## Zr(NMe2)4 adsorbed on bare β-Si3N4(0001), molecular adsorbate, areal density 0.67 nm⁻²
HSE06-D3//r2SCAN+rVV10 results
remark: not checked against measurements; partly dissociated, with a bond stretched by over 18%; the surface is metastable, as it has a lower form
adsorption energy, defined as E(adsorbate/surface) − E(surface) − E(free adsorbate): -9.22 eV

## gaseous AlH(CH3)(OOH)
ωB97X-D3(BJ) results
permanent dipole moment: 1.35 D

## Ga on Si's site near the interface of amorphous SiO2 on amorphous InGaZnO4, 1.8 Å into the amorphous SiO2 from interface 2, at a site bonded to 4 O
HISS results
remark: one site in one model; involves a charge at which the stack's own anions bond to each other; not converged with the cell's size; the same calculation in HSE06 missed its lab check
disproportionation energy U_eff for 2 D^q → D^(q+1) + D^(q−1), q = 0: -0.17 eV

## a-In–Ga–Zn–O with cation ratio In:Ga:Zn = 10:1:1, In atom (neighbours O at 2.10, 2.17, 2.24 and 2.35 Å; nearest metal In at 3.16 Å; 2.08 Å from the defect) with the most spin in its sphere at an O vacancy holding one H (charge 0; as H on metal; the missing O was bonded to 2 In and 1 Ga; nearest metals In at 2.1 Å, Ga at 2.2 Å, In at 2.4 Å, Zn at 3.8 Å and In at 3.9 Å)
r2SCAN results
remark: a learned potential made the glass; it may ionize in a larger cell; this form is never the stable one in HSE06
s-projected atomic spin population (PAW sphere): 0.159 electrons
np↑ − np↓ within the atomic PAW sphere: 0.077 electrons
atomic d spin population ρd within the PAW radius: 0.000 electrons

## monoclinic zirconium(IV) oxide, Pt on the Zr site (Pt_Zr), charge -3, spin 1/2, about C1 symmetry, nucleus: Pt with 4 O at 2.02 to 2.33 Å and 1 Zr at 2.79 Å, part of the defect and with the most spin
HSE06 results
remark: transition-metal guests' couplings missed their lab check; this charge is never the stable one; much of the isotropic part may be the PAW potential's error; the orbital term is left out, and may be large
¹⁹⁵Pt isotropic hyperfine constant: 1103 MHz

## the aqueous cleavage of the Ge-Ge bond of Ge(OGeH3)(GeH3)2-GeH3 (a cluster model of germanium under its native oxide) by F⁻, 3 further explicit waters, etchant at 1 mol/L, direct path with no adduct
ωB97M-V/SMD//B3LYP-D4 results
remark: this method missed its lab check
reactant complex (RC) electronic energy relative to infinitely separated reactants: -39.9 kJ mol⁻¹
electronic energy of the reaction intermediate (bond broken, new group bound to the centre) relative to the isolated reactants: 41.3 kJ mol⁻¹
ΔE(TS2) relative to separated reactants, Ge-O bond formation with H transfer: 72.0 kJ mol⁻¹
electronic energy of the product complex relative to the isolated reactants: -23.1 kJ mol⁻¹

## NbSi2 (P6222), dissolved K, rich limits set by the pure elements or spontaneous vacancies, ignoring other compounds
optB86b-vdW on r2SCAN geometries results
remark: the same calculation in r2SCAN missed its lab check
activation energy for Si-vacancy-mediated diffusion at equilibrium under Nb-rich conditions, referenced to the most stable site: 1.92 eV
Q (V_Si mechanism, equilibrium, Si-rich, from the most stable site): 3.63 eV

## an O vacancy in amorphous In-Al oxide (In:Al = 2:1), 10 sampled sites that can trap electrons, Fermi level at the conduction band minimum
r2SCAN results
remark: a learned potential made the glass; not checked against measurements
fraction of sites with stable charge state +2: 90 %
fraction of sites with stable charge state 0: 10 %

## amorphous In2O3 (a-In2O3), In atom (bonded to 6 O; 2.44 Å from the defect) at interstitial H (charge -1; as a hydroxyl; nearest metals In at 2.4 Å, In at 2.5 Å, In at 2.7 Å, In at 2.9 Å and In at 2.9 Å)
LAK on r2SCAN geometries results
remark: such values missed their lab check, which had only other elements; a learned potential made the glass; it may ionize in a larger cell; metals trap two of the electrons, and in HSE06 such forms are almost never as stable as charge +1; includes a lasting rearrangement of the glass
¹¹⁵In C_Q: 143 MHz

## bare TiN(100), C atom (bonded to 3 H and B, and to Ti of the surface; one of 2 alike) of intact adsorbed BMe3, coverage 0.86 per nm²
r2SCAN on r2SCAN+rVV10 geometries results
ground-state Bader charge of C: -0.68 e

## the aqueous equilibrium [Ga(H2O)6]³⁺ + C4H13N3 ⇌ [Ga(C4H13N3)(H2O)3]³⁺ + 3 H2O, ligand, in any protonation state: diethylenetriamine
ωB97M-V/C-PCM//B3LYP-D4 with no outer waters results
remark: the same calculation in ωB97M-V/SMD missed its lab check
lg K for complex formation at 25 °C: 33.7

## atomic F adlayer on the Si-terminated NiSi2(111) surface, 9.8 F atoms per nm²
r2SCAN+rVV10 on rescaled rev-vdW-DF2 geometries results
remark: the same calculation in rev-vdW-DF2 missed its lab check on pure metals; metastable, as a structure with another adatom moved lies lower
E_ads per F atom vs. gas-phase HF − ½ H2, negative when exothermic: -1.34 eV